First-principles data

crystal; space group; case; method; remark; result
tetragonal Ta3IrRh2 (101); P4/mmm, no. 123; d_slab = 8.3 Å; PBEsol; -; electronic density of states near the Fermi level (within about 0.2 eV) 0.964 states/eV per atom
tetragonal HfZrAg (110); P4/mmm, no. 123; d_slab = 9.0 Å; r2SCAN+SOC; -; electronic density of states near the Fermi level (within about 0.2 eV) 1.206 states/eV per atom
YSc2Pd3; P4/mmm; (101) surface, 9.4 Å film; HSE06; -; electronic density of states near the Fermi level (within about 0.2 eV) 0.459 states/eV per atom
trigonal Hf2ZrC2N (11-20); P-3m1, no. 164; d_slab = 9.8 Å; r2SCAN+SOC; -; electronic density of states near the Fermi level (within about 0.2 eV) 0.283 states/eV per atom
orthorhombic NbPtSi (110); Pnma, no. 62; d_slab = 4.9 Å; PBEsol; -; electronic density of states near the Fermi level (within about 0.2 eV) 0.609 states/eV per atom
trigonal Mg7In2 (0001); P-31m, no. 162; d_slab = 7.8 Å; HSE06; -; electronic density of states near the Fermi level (within about 0.2 eV) 0.462 states/eV per atom
monoclinic Au2GaTe3 (010); Cc, no. 9; d_slab = 13.1 Å; WC; -; electronic density of states near the Fermi level (within about 0.2 eV) 0.526 states/eV per atom
Zn2SnAs3; Cc; (010) surface, 18.3 Å film; PBEsol; -; electronic density of states near the Fermi level (within about 0.2 eV) 0.430 states/eV per atom
tetragonal Nb2Mo3 (110); P4/mmm, no. 123; d_slab = 6.7 Å; PBEsol; -; electronic density of states near the Fermi level (within about 0.2 eV) 1.188 states/eV per atom
Cu3SbTe4; Pmn21; (010) surface, 14.6 Å film; BEEF-vdW; -; electronic density of states near the Fermi level (within about 0.2 eV) 0.560 states/eV per atom
TiNiGeSi; Pmn21; -; MS1; -; electronic density of states near the Fermi level (within about 0.2 eV) 0.276 states/eV per atom
trigonal CrMoCN; P3m1, no. 156; -; PBEsol; -; "electronic density of states near the Fermi level (within about 0.2 eV) 0.383 states/eV per atom; arithmetic mean of the Voigt and Reuss shear moduli 259.4 GPa; VRH-averaged elastic modulus E 629.9 GPa; elastic constant C11 659.9 GPa; elastic constant C12 179.0 GPa; elastic constant C13 203.8 GPa"
orthorhombic Mn5Fe2Ni3 (110); Cmmm, no. 65; d_slab = 6.9 Å; r2SCAN; doubtful: this method may have relaxed the cell to another structure than the given one; "electronic density of states near the Fermi level (within about 0.2 eV) 0.444 states/eV per atom; spin polarisation of the electronic states near the Fermi level -16.92 %; maximum local spin moment 4.048 μB"
cubic ScCu2Al (110); Fm-3m, no. 225; d_slab = 4.3 Å; SOGGA; -; electronic density of states near the Fermi level (within about 0.2 eV) 0.503 states/eV per atom
orthorhombic Ti5In; Amm2, no. 38; -; r2SCAN; -; electronic density of states near the Fermi level (within about 0.2 eV) 1.101 states/eV per atom
hexagonal Mg3RuPd2Sn3 (10-10); P-62m, no. 189; d_slab = 19.7 Å; r2SCAN+SOC; doubtful; electronic density of states near the Fermi level (within about 0.2 eV) 0.455 states/eV per atom
Sr3In4Al2; C2/m; (010) surface, 9.7 Å film; HSE06; -; electronic density of states near the Fermi level (within about 0.2 eV) 0.522 states/eV per atom
LaRhPdP2; -; slab cut parallel to the (100) plane, ca. 8 Å thick, in the ordered crystal's own setting; PBEsol+SOC; -; electronic density of states near the Fermi level (within about 0.2 eV) 0.613 states/eV per atom
beta-Po; -; -; PBEsol+SOC; -; "electronic density of states near the Fermi level (within about 0.2 eV) 0.554 states/eV per atom; average electron speed at the Fermi level 12.95 10⁵ m/s"
tetragonal Sc3VRu4; P4/mmm, no. 123; -; PBEsol; -; "electronic density of states near the Fermi level (within about 0.2 eV) 0.510 states/eV per atom; arithmetic mean of the Voigt and Reuss shear moduli 79.00 GPa; VRH-averaged elastic modulus E 206.7 GPa; elastic constant C11 338.5 GPa; elastic constant C12 104.2 GPa; elastic constant C13 108.2 GPa"
rhombohedral Ta2Mo5 (10-11); R-3m, no. 166; d_slab = 3.8 Å; r2SCAN+SOC; -; electronic density of states near the Fermi level (within about 0.2 eV) 1.204 states/eV per atom
orthorhombic Zr2MoSi6 (001); C222, no. 21; d_slab = 6.7 Å; r2SCAN; -; electronic density of states near the Fermi level (within about 0.2 eV) 0.557 states/eV per atom
tetragonal Sc4Ge2O (100); I4/mmm, no. 139; d_slab = 8.3 Å; LDA; -; electronic density of states near the Fermi level (within about 0.2 eV) 1.059 states/eV per atom
Hf2TlC MAX phase (10-10); -; d_slab = 14.3 Å; HSE06; -; electronic density of states near the Fermi level (within about 0.2 eV) 0.370 states/eV per atom